Q: What does r2SCAN+rVV10 give for polar o-HfO2 with 12.5% of the cations replaced by Tm and 3.12% of the O sites left vacant as compensation (no applied stress, one quasirandom Hf28Tm4O62 supercell, single-domain homogeneous reversal, Pbcm-mediated, O crossing from one side of the cation planes to the other) (remark: 4f levels left out)?
A: The volume per cation at the transition state is 33.24 Å3 and the calculated energy band gap (at the transition state) is 3.81 eV.